Crystal; Space group; Case; Method; Result
HfSc2Au; No. 123; -; PET-OMat-S (machine-learned potential); frequency of the lowest Γ-point optical mode (negative values denote imaginary frequencies) 76.66 1/cm
CdSiN2; No. 122; -; LDA; "frequency of the lowest Γ-point optical mode (negative values denote imaginary frequencies) 127.7 1/cm; mean electronic dielectric constant ε∞ 5.715; orientationally averaged refractive index in the long-wavelength limit 2.390; linear birefringence (e-ray index minus o-ray index) -0.073"
Zn6S5Te; No. 8; +1% uniaxial deformation along [010]; GGA-PBEsol; frequency of the lowest Γ-point optical mode (negative values denote imaginary frequencies) 45.55 1/cm
In6PAs4Sb; No. 156; -; r²SCAN; frequency of the lowest Γ-point optical mode (negative values denote imaginary frequencies) 26.34 1/cm
MgZrZn; No. 129; (001) plane strained biaxially by +3.6%; GGA-PBEsol; frequency of the lowest Γ-point optical mode (negative values denote imaginary frequencies) 72.77 1/cm
Cd4Mg2STe5; P3m1; -; GGA-PBEsol; frequency of the lowest Γ-point optical mode (negative values denote imaginary frequencies) 18.74 1/cm
TiGeO4; No. 65; P = 10 GPa; r²SCAN; "frequency of the lowest Γ-point optical mode (negative values denote imaginary frequencies) 124.6 1/cm; orientation-averaged phonon thermal conductivity at room temperature 31.97 W/(m K); average lattice thermal conductivity of the isotopically pure crystal at room temperature 32.81 W/(m K)"
Ag3VTe4; No. 215; (110) plane strained biaxially by -2%; GGA-PBEsol; frequency of the lowest Γ-point optical mode (negative values denote imaginary frequencies) 33.82 1/cm
CsLiZnF6; No. 149; shear strain of +1.5% between the [11-20] and [1-100] directions; PET-OMat-S (machine-learned potential); frequency of the lowest Γ-point optical mode (negative values denote imaginary frequencies) 44.62 1/cm
Al3Co4Si4; No. 217; -; MACE-MPA-0 (machine-learned potential); frequency of the lowest Γ-point optical mode (negative values denote imaginary frequencies) -105.7 1/cm
YTaAs; No. 139; (001) plane strained biaxially by +0.75%; GGA-PBEsol; frequency of the lowest Γ-point optical mode (negative values denote imaginary frequencies) 119.3 1/cm
RuPtRhAl3; No. 38; -; HSE; frequency of the lowest Γ-point optical mode (negative values denote imaginary frequencies) 79.55 1/cm
HgO; No. 154; (11-20) plane strained biaxially by +4.5%; BLYP+D3; frequency of the lowest Γ-point optical mode (negative values denote imaginary frequencies) 43.01 1/cm
Ag2Rh5; No. 139; +3% [001] uniaxial strain, lateral dimensions fixed; PET-OMat-S (machine-learned potential); frequency of the lowest Γ-point optical mode (negative values denote imaginary frequencies) 54.66 1/cm
SrNi2In3; No. 191; -; GGA-PBEsol; frequency of the lowest Γ-point optical mode (negative values denote imaginary frequencies) 58.25 1/cm
Cs2LiInCl6; No. 164; +1.5% [1-100] uniaxial strain, lateral dimensions fixed; r²SCAN; frequency of the lowest Γ-point optical mode (negative values denote imaginary frequencies) 34.93 1/cm
LuCuGa; No. 194; -; HSE; frequency of the lowest Γ-point optical mode (negative values denote imaginary frequencies) 61.28 1/cm
Nb2Ru; I4/mcm; on the lattice of Nb2Fe; MACE-MPA-0 (machine-learned potential); frequency of the lowest Γ-point optical mode (negative values denote imaginary frequencies) 91.57 1/cm
CsClF6; No. 166; -; r²SCAN; "frequency of the lowest Γ-point optical mode (negative values denote imaginary frequencies) 42.49 1/cm; mean electronic dielectric constant ε∞ 2.318; orientationally averaged refractive index in the long-wavelength limit 1.522; linear birefringence (e-ray index minus o-ray index) 0.005"
Y3PSe2; No. 164; -; PET-OMat-S (machine-learned potential); frequency of the lowest Γ-point optical mode (negative values denote imaginary frequencies) 93.76 1/cm
LaNi2As2; No. 139; (001) plane strained biaxially by -1.5%; GGA-PBEsol; frequency of the lowest Γ-point optical mode (negative values denote imaginary frequencies) 31.65 1/cm
RbTaSCl4; C2; -; rVV10; frequency of the lowest Γ-point optical mode (negative values denote imaginary frequencies) 54.76 1/cm
Zr2N2Se; No. 194; (0001) plane strained biaxially by -0.5%; PET-OMAD-S+D3(BJ) (machine-learned potential); frequency of the lowest Γ-point optical mode (negative values denote imaginary frequencies) 80.51 1/cm
PbGe4O9; No. 5; -; GGA-PBEsol; frequency of the lowest Γ-point optical mode (negative values denote imaginary frequencies) 52.13 1/cm